Simulation summary

Crystal & Symmetry & System & Theory & Remark & Result \\
\hline
AgPd$_2$Mg & P4/mmm & Li$_{\mathrm{Pd}}$, substitution level 1/16 & HSEsol & doubtful: the average over energy may be far from the value at the Fermi level itself, and can even change the other way & average DOS within approximately ±0.4 eV of the Fermi level 0.217 states/eV per atom \\
GaZn$_2$Rh & P4/mmm & - & DFT-r2SCAN & - & average DOS within approximately ±0.4 eV of the Fermi level 0.373 states/eV per atom \\
RhRuBa$_2$Ge$_2$ & P$\bar{4}$m2 & Ni$_{\mathrm{Rh}}$, substitution level 1/4 & SG4 & - & average DOS within approximately ±0.4 eV of the Fermi level 0.623 states/eV per atom \\
CrB4 & Immm & - & DFT-HSE06 & - & average DOS within approximately ±0.4 eV of the Fermi level 0.077 states/eV per atom; G$_H$ 286.5 GPa; modulus of elasticity (Hill average) 652.4 GPa; Voigt-Reuss-Hill Poisson ratio ν$_{VRH}$ 0.139; longitudinal wave velocity of the polycrystalline aggregate 12.50 km/s; aggregate shear-wave velocity V$_S$ 8.095 km/s \\
AlNb$_4$SiC$_2$ & P$\bar{6}$m2 & - & vdW-DF2 & - & average DOS within approximately ±0.4 eV of the Fermi level 0.403 states/eV per atom \\
Nb$_2$Ta$_2$SrO$_6$ & P4/mmm & neutral V$_{\mathrm{O}}$ (4-fold site), 33-site supercell & DFT-HSE06 & - & average DOS within approximately ±0.4 eV of the Fermi level 0.245 states/eV per atom \\
Ti$_3$Zr$_2$Si$_4$ & P2$_1$/c & - & HSE12 & - & average DOS within approximately ±0.4 eV of the Fermi level 0.408 states/eV per atom \\
Sr3Ca3Zn4Ga2 & P3m1 & - & DFT-r2SCAN & - & average DOS within approximately ±0.4 eV of the Fermi level 0.581 states/eV per atom; ΔE$_{mix}$ vs. P$\bar{3}$m1 Ca$_3$Zn$_2$Ga and P$\bar{3}$m1 Sr$_3$Zn$_2$Ga 13.71 meV atom⁻¹ \\